First-principles data

CrB-type calcium monosilicide (at 4 gigapascals) was studied in r2SCAN, where its density of states N(E) averaged over approximately EF ± 0.2 eV equals 0.377 states/eV per atom.
ordered Hf0.5Ti0.5Te2 [Cmmm, No. 65] was studied in r2SCAN, where its density of states N(E) averaged over approximately EF ± 0.2 eV equals 0.217 states/eV per atom.
Cu2Al3 [P-3m1, No. 164] was studied in WC, where its density of states N(E) averaged over approximately EF ± 0.2 eV equals 0.260 states/eV per atom.
Within r2SCAN, Pt6FeMn [P4/mmm, No. 123] is found to have a density of states N(E) averaged over approximately EF ± 0.2 eV of 0.624 states/eV per atom, a DOS spin polarization near EF of 3.77 % and a largest on-site spin moment of 4.099 Bohr magnetons.
InB2N2P [Imm2] was studied in PBE, where its density of states N(E) averaged over approximately EF ± 0.2 eV equals 0.084 states/eV per atom.
Al2Se2Te [R3m, No. 160] was studied in PBE+D3(BJ), where its density of states N(E) averaged over approximately EF ± 0.2 eV equals 0.206 states/eV per atom.
Within r2SCAN+rVV10, WTaSTe3 [P3m1] is found to have a density of states N(E) averaged over approximately EF ± 0.2 eV of 0.649 states/eV per atom.
Within PW91, AlGaNAs [Pmm2, No. 25] (ε_[100] = +0.75%, uniaxial) (remark: doubtful) is found to have a density of states N(E) averaged over approximately EF ± 0.2 eV of 0.113 states/eV per atom.
Within r2SCAN, NbTaCN [R3m, No. 160] (+6.75% shear deformation between [1-100] and [0001]) is found to have a density of states N(E) averaged over approximately EF ± 0.2 eV of 0.275 states/eV per atom, an average Fermi velocity of 7.930 10⁵ m/s, a strain energy of 30.48 meV/atom and a shear stress σs of 13.23 GPa.
NbAg [Cmmm] (on the lattice of MoAg) was studied in PBEsol+SOC, where its density of states N(E) averaged over approximately EF ± 0.2 eV equals 0.689 states/eV per atom.
TiNiSb [F-43m] was studied in PBEsol+SOC, where its density of states N(E) averaged over approximately EF ± 0.2 eV equals 1.065 states/eV per atom and its average Fermi velocity equals 2.516 10⁵ m/s.
Within PBEsol, TaFeSr2O6 [P4/mmm, No. 123] (ε_[100] = +0.5%, uniaxial) is found to have a density of states N(E) averaged over approximately EF ± 0.2 eV of 0.273 states/eV per atom, a DOS spin polarization near EF of -43.67 %, a largest on-site spin moment of 3.111 Bohr magnetons, a strain energy of 0.284 meV/atom and a uniaxial tensile stress (negative in compression) of 1.548 GPa.
PbSi2CGe2 [Imm2, No. 44] (in the SnSi2CGe2 lattice) was studied in vdW-DF-cx, where its density of states N(E) averaged over approximately EF ± 0.2 eV equals 0.276 states/eV per atom.
Within LAK, GeGa2Te4 [R3m, No. 160] (remark: doubtful) is found to have a density of states N(E) averaged over approximately EF ± 0.2 eV of 0.193 states/eV per atom.
ordered Hf0.5Ti0.5SeTe [P3m1, No. 156] (under biaxial strain of -0.5% in the (0001) plane) was studied in r2SCAN (remark: doubtful), where its density of states N(E) averaged over approximately EF ± 0.2 eV equals 0.224 states/eV per atom.
Within PBE+D4, simple cubic antimony (remark: doubtful) is found to have a density of states N(E) averaged over approximately EF ± 0.2 eV of 0.493 states/eV per atom.
D03 triiron aluminide was studied in PBEsol (remark: doubtful: the average over energy may be far from the value at the Fermi level itself, and can even change the other way), where its density of states N(E) averaged over approximately EF ± 0.2 eV equals 0.887 states/eV per atom and its DOS spin polarization near EF equals -35.94 %.
tetraindium triselenide [R-3m, No. 166] was studied in rev-vdW-DF2, where its density of states N(E) averaged over approximately EF ± 0.2 eV equals 0.436 states/eV per atom.
V2HfN3 [I4/mmm, No. 139] was studied in PBE, where its density of states N(E) averaged over approximately EF ± 0.2 eV equals 0.597 states/eV per atom.
Within PBEsol, ordered LaAl1.5In0.5 [Pmm2, No. 25] (under biaxial strain of +2% in the (001) plane) is found to have a density of states N(E) averaged over approximately EF ± 0.2 eV of 0.559 states/eV per atom, a strain energy of 8.001 meV/atom and a ⟨σ∥⟩ (tension positive) of 2.560 GPa.
Within rSCAN, AlTb3 [Pm-3m, No. 221] ([111] axis strained by +2%, remaining dimensions unchanged) is found to have a density of states N(E) averaged over approximately EF ± 0.2 eV of 0.811 states/eV per atom, an average Fermi velocity of 2.177 10⁵ m/s, a DOS spin polarization near EF of 6.08 % and a largest on-site spin moment of 6.091 Bohr magnetons.
Within LAK, Co3Ti3Ge2Si [P-62m, No. 189] (under biaxial strain of -4.5% in the (0001) plane) is found to have a density of states N(E) averaged over approximately EF ± 0.2 eV of 0.460 states/eV per atom and a largest on-site spin moment of 0.005 Bohr magnetons.
Within r2SCAN, Fe2O3 [R-3c] (-3% biaxial strain in the (0001) plane, other dimensions held) is found to have a density of states N(E) averaged over approximately EF ± 0.2 eV of 0.319 states/eV per atom, a DOS spin polarization near EF of -100 % and a largest on-site spin moment of 0.943 Bohr magnetons. Experiment gives unstrained Fe2O3 (α, corundum, R-3c) an ordered moment of 5 μB (for Fe, approximate, neutron diffraction).
Within PBE, Ga3BAs4 [R3m] (on the lattice of In3BAs4) (remark: doubtful) is found to have a density of states N(E) averaged over approximately EF ± 0.2 eV of 0.028 states/eV per atom.